{"compound": "AuSnBi", "space_group": "R-3m", "method": "r2SCAN+rVV10", "density of states within about 0.2 eV of the Fermi level [states/eV per atom]": 0.440}
{"compound": "rhombohedral La4Se3", "space_group": "No. 166", "method": "HSE06 hybrid DFT", "density of states within about 0.2 eV of the Fermi level [states/eV per atom]": 0.514}
{"compound": "tetragonal Au2Ag5", "space_group": "No. 139", "system": "+2% biaxial strain in the (100) plane", "method": "DFT-LDA", "remark": "doubtful: the k-mesh, or the interpolation on it, may be too coarse", "density of states within about 0.2 eV of the Fermi level [states/eV per atom]": 0.253}
{"compound": "trigonal Hf2MoSe3Te3", "space_group": "No. 156", "method": "HSE06 hybrid DFT", "density of states within about 0.2 eV of the Fermi level [states/eV per atom]": 0.153}
{"compound": "rhombohedral Sb2AsTe", "space_group": "No. 166", "system": "on the lattice of Bi2AsTe", "method": "DFT (PBEsol)", "remark": "doubtful", "density of states within about 0.2 eV of the Fermi level [states/eV per atom]": 0.638, "mean Fermi velocity [10⁵ m/s]": 9.071}
{"compound": "tetragonal Zn2Pt2Co2ZrHf", "space_group": "No. 115", "system": "on the lattice of HfZrCo2Ni2Zn2", "method": "DFT (PBEsol)", "density of states within about 0.2 eV of the Fermi level [states/eV per atom]": 0.672, "spin polarisation near the Fermi level [%]": -3.88, "largest spin moment on one atom [μB]": 0.276}
{"compound": "Zr2IrRu3", "space_group": "R-3m", "system": "+1.5% biaxial strain in the (0001) plane, other dimensions held", "method": "DFT (PBEsol)", "remark": "doubtful: the average over energy may be far from the value at the Fermi level itself, and can even change the other way", "density of states within about 0.2 eV of the Fermi level [states/eV per atom]": 1.173}
{"compound": "orthorhombic GaPtMo", "space_group": "No. 65", "system": "-1% uniaxial strain along [100]", "method": "DFT-LDA", "density of states within about 0.2 eV of the Fermi level [states/eV per atom]": 0.565}
{"compound": "tetragonal Zn5Co4Fe", "space_group": "No. 123", "method": "DFT (PBEsol)", "remark": "doubtful: it relaxed to a cell whose proportions differ from the given one's by over 8%", "density of states within about 0.2 eV of the Fermi level [states/eV per atom]": 1.386, "spin polarisation near the Fermi level [%]": -76.66, "largest spin moment on one atom [μB]": 2.333}
{"compound": "D022 NbPd3", "space_group": "I4/mmm", "system": "+2.4% biaxial strain in the (001) plane", "method": "SCAN", "density of states within about 0.2 eV of the Fermi level [states/eV per atom]": 0.450, "mean Fermi velocity [10⁵ m/s]": 4.641, "energy relative to the unstrained cell [meV/atom]": 15.34, "mean in-plane stress, positive in tension [GPa]": 6.521}
{"compound": "EuGe2-type BaSi2", "system": "+0.8% uniaxial strain along [11-20]", "method": "vdW-DF-C09", "density of states within about 0.2 eV of the Fermi level [states/eV per atom]": 0.335, "mean Fermi velocity [10⁵ m/s]": 5.841, "energy relative to the unstrained cell [meV/atom]": 0.469, "uniaxial stress, positive in tension [GPa]": 0.653}
{"compound": "tetragonal Mo4TaNb3", "space_group": "No. 123", "method": "HSE06 hybrid DFT", "density of states within about 0.2 eV of the Fermi level [states/eV per atom]": 0.557}
{"compound": "3R-TaS2", "space_group": "No. 160", "system": "-0.5% uniaxial strain along [1-100]", "method": "rev-vdW-DF2", "density of states within about 0.2 eV of the Fermi level [states/eV per atom]": 0.776, "mean Fermi velocity [10⁵ m/s]": 2.619, "energy relative to the unstrained cell [meV/atom]": 0.289, "uniaxial stress, positive in tension [GPa]": -0.876}
{"compound": "cubic PbTi3O", "space_group": "No. 221", "method": "rVV10+SOC", "density of states within about 0.2 eV of the Fermi level [states/eV per atom]": 1.192, "largest spin moment on one atom [μB]": 0.489, "largest orbital moment on one atom, in size [μB]": 0.011}
{"compound": "IrN", "space_group": "F-43m", "method": "DFT-LDA", "density of states within about 0.2 eV of the Fermi level [states/eV per atom]": 0.563, "mean Fermi velocity [10⁵ m/s]": 5.854}
{"compound": "WC-type NbN", "space_group": "No. 187", "system": "+1.5% shear strain between [0001] and [11-20]", "method": "DFT (PBEsol)", "density of states within about 0.2 eV of the Fermi level [states/eV per atom]": 0.126, "energy relative to the unstrained cell [meV/atom]": 1.755, "shear stress [GPa]": 3.516}